Simulation summary

At the HSE level, a Ge dangling bond back-bonded to three Ge atoms near the GeO2/Ge(001) interface (1.5 Å into the Ge from interface 2, total charge 0, reaction: Ge-H + H′2 → Ge-H′ + HH′) (remark: one path at one site in one model; more than one step, with one saddle converged; not checked against measurements) shows an Ea (forward) of 1.92 eV and a backward barrier of 1.90 eV.

At the r2SCAN+rVV10 level, a regular silicon–oxygen bond near the interface of SiO2 on the polar faces of 4H-SiC (model 3) (0.2 Å into the amorphous SiO2 from interface 1, the Si face, (0001), of 4H-SiC against SiO2, total charge 0, reaction: Si-O + NH3 → Si-NH2 + H-O) (remark: one path at one site in one model; the bonds that change differ from those named; not checked against measurements) shows an Ea (forward) of 2.05 eV, a backward barrier of 1.04 eV and a reaction energy of 1.01 eV.

At the r²SCAN level, a silicon dangling bond back-bonded to three oxygen atoms near the interface of SiO2 with Si0.5Ge0.5(001) coherently strained to Si (3.6 Å into the amorphous SiO2 from interface 2, total charge 0, reaction: Si-F + H2O → Si-OH + HF) (remark: one path at one site in one model; not checked against measurements) shows an Ea (forward) of 1.27 eV.